4H-SiC, defect pair of phosphorus substituting for carbon and interstitial oxygen (P_C–Oᵢ), 4H polytype, charge 0, spin 1/2, on the quasi-cubic site of C, about C1 symmetry, nucleus: C with 4 Si at 1.84 to 1.89 Å, 1.87 Å from the atom with the most spin; HSE06 (remark: this charge is never the stable one; probably depends on the cell's size; sensitive to the k-mesh; rough, as it's sensitive to the k-mesh); ¹³C Fermi contact term a 55.2 MHz; dipolar ¹³C hyperfine coupling constant T (A∥ = a_iso + 2T) 0.75 MHz